rev-vdW-DF2 gives SiH3 adsorbed on Si-terminated tetragonal MoSi2(112) precovered with 6.5 CH3 per nm² (1.24 nm² cell) (remark: the surface itself rearranges; the layer has a lower arrangement that the search missed; may include a further rebuilding of the surface) a shortest bond from adsorbate Si to surface Mo of 2.52 Å, a shortest bond from adsorbate Si to surface Si of 2.69 Å, a shortest bond from adsorbate H to surface Si of 1.77 Å and a longest Si-H bond length within the adsorbate of 1.61 Å.